DFT results

LAK on r2SCAN geometries gives an O atom (bonded to 3 In; 2.62 Å from the defect) at interstitial H (charge +1; as a hydroxyl; nearest metals Ga at 2.5 Å, In at 2.7 Å, In at 2.8 Å, Ga at 3.1 Å and In at 3.1 Å) in amorphous InGaZnO4 (remark: such values missed their lab check; a learned potential made the glass) a quadrupole coupling C_Q of ¹⁷O of 4.68 MHz.